Simulation summary

r2SCAN meta-GGA gives Ti4ReN2 (I4/mmm, tetragonal) a computed band gap of 0.00 eV. As measured, Bi2O3 (α, monoclinic, P21/c) has a band gap of 2.85 eV. G0W0 with spin-orbit coupling predicts that Bi2O3 (Pccn) has a computed band gap of 3.55 eV. HSE06 hybrid DFT predicts that MgV2S4 (Pnnm) has a computed band gap of 1.46 eV. HSE06 hybrid DFT gives Ba2Sr3Ge2N6 (C2/c) a computed band gap of 2.42 eV. HSE06 hybrid DFT predicts that Na3BSe3 (C2/c, monoclinic) has a computed band gap of 3.03 eV. r²SCANh predicts that BaSrZr2SeS5 (P21/m) has a computed band gap of 1.56 eV. PBE0 gives Cs2Rb3KTa2O8 (R3, rhombohedral) a computed band gap of 5.63 eV. HSE06 hybrid DFT gives LiMg2GeO3N (Pmn2_1, orthorhombic) a computed band gap of 4.21 eV. When LuN (rock-salt, Fm-3m) is measured, the band gap is 1.55 eV. HSE06 hybrid DFT gives zinc-blende lutetium nitride a computed band gap of 3.18 eV. r2SCAN meta-GGA gives La3ZnN2 (P6_3/mmc, hexagonal) a computed band gap of 0.00 eV. DD-r²SCANH with spin-orbit coupling predicts that Tl2SnTeS2 (Cmcm, orthorhombic) has a computed band gap of 1.27 eV. HSE06 hybrid DFT gives Tb4CoFeAlCrO12 (P-1) (remark: 4f levels left out) a computed band gap of 3.14 eV. HSE06 hybrid DFT predicts that SiTe2O8 (P2/c, monoclinic) has a computed band gap of 3.24 eV. r²SCAN+rVV10 predicts that Sr4SiBi4 (P-43n, cubic) has a computed band gap of 0.51 eV. HSE06 hybrid DFT gives BiGaO3 (R3c) a computed band gap of 4.44 eV. HSE06 hybrid DFT gives InSbS (C2/m) a computed band gap of 1.40 eV.